amorphous InGaZnO4, O atom (of those within 4 Å) whose 1s level changes most at an O vacancy (charge +2) | LAK on r2SCAN geometries (remark: such values missed their lab check; a learned potential made the glass; some sites include a lasting rearrangement of the glass) | size of the quadrupole coupling C_Q of ¹⁷O (mean over the 11 sites where it's bonded to 1 In, 1 Ga and 2 Zn): 2.40 MHz